DFT results

At the HSE level, Pt on Ga's site in β-Ga2O3 in C2/m (charge 0, spin 1/2, on the Ga site with 6 O at a mean 2.00 Å, about C1 symmetry, nucleus: Pt with 6 O at 2.01 to 2.29 Å, part of the defect and with the most spin) (remark: transition-metal guests' couplings missed their lab check; much of the isotropic part may be the PAW potential's error; the orbital term is left out, and may be large) shows a principal ¹⁹⁵Pt hyperfine value (smallest in size) of -137 MHz, a principal ¹⁹⁵Pt hyperfine value (middle in size) of -236 MHz, a principal ¹⁹⁵Pt hyperfine value (largest in size) of 560 MHz and a core-polarization part of the isotropic ¹⁹⁵Pt hyperfine coupling of -1309 MHz.